Within r²SCAN, Al4SiO8 [C2/m] (-3.6% isotropic strain within the (001) plane) is found to have a mean electron effective mass of 0.43 electron masses.
ZrW3Si2 [Fmm2] was studied in MACE-MPA-0 (machine-learned potential), where its volume equals 15 Å³ per atom.
MgBi2O6 [C2/m] was studied in PBEsol (remark: doubtful: the average over energy may be far from the value at the Fermi level itself, and can even change the other way), where its density of states within about 0.2 eV of the Fermi level equals 0.323 states/eV per atom.
InAl5As5Sb [Cm] was studied in MACE-MPA-0 (machine-learned potential), where its bulk modulus equals 68 GPa.
CdHg3S2TeSe [Imm2] (Imm2 ordered phase, 100% dissimilar pairs) was studied in r²SCAN, where its density equals 7.024 g/cm³, its mean distance to the nearest neighbour equals 2.624 Å, its lattice constant a equals 8.692 Å, its lattice constant b equals 8.714 Å and its lattice constant c equals 12.30 Å.
Y3IrCuNiAl3 [P-62m] was studied in PBEsol, where its density of states within about 0.4 eV of the Fermi level equals 0.787 states/eV per atom and its energy relative to the P-6 order equals 0.059 meV/atom.
Within LDA, Cd4SnSe5 [R-3m] is found to have a density of states within about 0.2 eV of the Fermi level of 0.129 states/eV per atom.
ZrSc2Pt3Hg3 [Amm2] was studied in PET-OMAD-S (machine-learned potential), where its volume equals 19 Å³ per atom.
cadmoselite (CdSe) (shear strain of +4.5% between the [11-20] and [0001] directions) was studied in TPSS, where its hole mass (harmonic mean over directions) equals 0.232 m_e, its energy relative to the unstrained cell equals 2.333 meV/atom and its shear stress equals 0.556 GPa. Experimentally, unstrained CdSe (P63mc) has a hole mass of 0.6 m_e.
Ga2InPAs2 [Imm2] was studied in PET-OMAD-S (machine-learned potential), where its volume equals 24 Å³ per atom.
Li3ReH6 [Fm-3m] was studied in PET-OMat-S (machine-learned potential), where its volume equals 9 Å³ per atom.
Within HLE17, Mn5Pt4Au [P4/mmm] (remark: not the ground state; doubtful) is found to have a spin polarisation near the Fermi level of -45.02 %.
Nb2PdS4 [C2/m] was studied in PBEsol, where its mean distance from the S site to its first shell of neighbours equals 2.499 Å.
Cu2SnSiP4 [Aem2] was studied in r²SCAN, where its density of states within about 0.4 eV of the Fermi level equals 0.386 states/eV per atom and its energy relative to the I-4 order equals 21.01 meV/atom.
Within PET-OMAD-S (machine-learned potential), perovskite CdTiO3 [Pnma] (-1.6% [001] uniaxial strain) is found to have an energy relative to the unstrained cell of 1.971 meV/atom and a uniaxial stress, positive in tension of -3.611 GPa.
YLuTa2O8 [I-4] was studied in HSE06, where its formation energy equals -3.4 eV per atom.
Li9BiSb2 [Immm] (+0.75% isotropic strain within the (001) plane) was studied in SevenNet-l3i5 (machine-learned potential), where its volume equals 18 Å³ per atom.
LiNCO [R3m] was studied in PET-OMat-S (machine-learned potential), where its volume equals 11 Å³ per atom.
Within HSE06, MgPtGa [P63/mmc] (remark: doubtful: it includes the strain energy of another functional's geometry) is found to have a formation energy of -0.8 eV per atom.
SrNiCuAu [Pm] (-0.5% isotropic strain within the (100) plane) was studied in HSE06, where its density of states within about 0.2 eV of the Fermi level equals 0.277 states/eV per atom.
Within r²SCAN, Cd3Hg3S2Te4 [P3m1] (remark: without LO-TO splitting) is found to have a highest zone-center phonon frequency of 272 cm⁻¹.
MnIr4CuGe2 [P4/mmm] was studied in PBEsol (remark: not the ground state), where its volume equals 14 Å³ per atom.
Within PET-OMAD-S (machine-learned potential), BaZnPbGa2 [Imm2] is found to have a formation energy of -0.3 eV per atom.
Zr2PdNiSi4 [Pm] was studied in optB88-vdW, where its density of states within about 0.2 eV of the Fermi level equals 0.557 states/eV per atom.